DFT results

| Compound | System | Theory | Remark | Activation energy for long-range migration out of the deepest trap site, charge +1 [eV] |
|---|---|---|---|---|
| H interstitial in low-density amorphous InGaZnO4 (5.53 g/cm³) | 168-atom model no. 5 | hybrid DFT (HSE06) | a learned potential made the glass; the activation energy is too high, to judge by measurements | 1.53 |